First-principles data

HSE06+D3(BJ) predicts that an O dangling bond (backed by three Hf) with Cl in place of the O near the interface of amorphous HfO2 on monolayer WS2 (depth in a-HfO2 = 1.9 Å, relative to interface 1) (remark: one site in one model; shallow levels aren't counted) has a stable charge state q for all Fermi levels in the gap of the WS2 monolayer of 0.00 e.

r2SCAN+rVV10 predicts that the band of the symmetric Zn-F stretch of F bonded to three Zn (6 modes per cell) on fluorinated wurtzite ZnO(0001), with 5.6 bridging F per nm² (1.1 nm² cell) (remark: not checked against measurements; the slab has an unscreened polarization field; less sure, as it couples to atoms that were held) has an infrared intensity per cell for polarization perpendicular to the surface of 98 km/mol.

HSE06 on r2SCAN+rVV10 geometries gives t-phase HfO2 (P42/nmc) with 6.25% Gd (cation-site basis) and 1.56% compensating O vacancies (O-site basis) (in-plane cell vectors of the polar phase's (111) plane scaled by +3% biaxial strain, own orientation of lowest energy, one special quasi-random Hf30Gd2O63 cell) (remark: not checked against measurements; the tetragonal cell is distorted, and is tetragonal only on average; 4f levels left out) a highest occupied electronic level measured from that of the polar Pca2_1 film, with energies lined up at the anions of -0.04 eV and a conduction-band-minimum shift from the polar Pca21 film's value, anion-aligned of 0.81 eV.

PBEsol ΔSCF on r2SCAN+rVV10 geometries predicts that a Ti atom (in C4H11O3Ti; bonded to 3 O, and to 2 O of the surface) of the adsorbed product of the step O-Ti(OEt)3* + H2O → O-Ti(OH)(OEt)2* + EtOH (earlier: Ti(OEt)4 monomer binds at O-H and loses OEt as EtOH) on hydroxylated (001) surface of anatase TiO2 with 4.7 terminal OH groups per nm² (at a coverage of 0.78/nm²) (remark: its lab check passed, but had no case like this; the real surface's full reconstruction is left out; the product may have lower forms; less sure for a transition metal in a compound) has an EB(Ti 2p3/2) − EB(substrate Ti 2p3/2) of -0.59 eV.

LAK on r2SCAN geometries gives an O atom (bonded to 1 In and 3 Zn; 3.55 Å from the defect) at two interstitial H from a split H2 (charge 0; as one H on metal and a hydroxyl; the metals nearest to either H are Zn at 1.6 Å, In at 2.7 Å, In at 2.8 Å, Zn at 2.8 Å and In at 3.1 Å) in a-InGaZnO (In:Ga:Zn = 2:1:2) (remark: such values missed their lab check; a learned potential made the glass) a ¹⁷O C_Q of 2.94 MHz.

LAK on r2SCAN geometries predicts that an O atom (bonded to 3 In and 1 Zn; 3.81 Å from the defect) at interstitial H (charge -1; as a hydroxyl; nearest metals In at 2.4 Å, In at 2.7 Å, In at 2.7 Å, In at 3.0 Å and Ga at 3.2 Å) in a-InGaZnO (In:Ga:Zn = 3:1:1) (remark: such values missed their lab check; a learned potential made the glass; the structure isn't a minimum in HSE06; it may ionize in a larger cell; metals trap two of the electrons, and in HSE06 such forms are almost never as stable as charge +1) has a ¹⁷O C_Q of 1.87 MHz.

ωB97M-V/C-PCM//B3LYP-D4 predicts that the attack of aqueous HF on Si(SiH3)3–H (molecular model of Si) with Si–H bond rupture (1 further explicit water, etchant at 1 mol/L, direct path with no adduct) (remark: this method missed its lab check) has a Gibbs free energy barrier at 25 °C (largest rise from the reactants or any preceding minimum) of 170.5 kJ mol⁻¹ and a log₁₀(k_TST/s⁻¹) per bond (25 °C, [etchant] = 1 M) of -17.1.

r2SCAN-D4/SMD//B3LYP-D4 predicts that the wet-etch step in which aqueous OH⁻ breaks the Al-As bond of the AlAs cluster model Al(OH)2(H2O)-AsH2 (3 additional explicit water molecules, 1 M etchant, hydrolysis) (remark: this method missed its lab check; the metal has fewer neighbors than in many solids, so may react far more easily than its film; the metal may hold too few waters; ωB97M-V's barriers on metals are below measured ones) has a Gibbs free energy barrier at 25 °C (largest rise from the reactants or any preceding minimum) of 20.5 kJ mol⁻¹ and a log₁₀(k_TST/s⁻¹) per bond (25 °C, [etchant] = 1 M) of 9.2.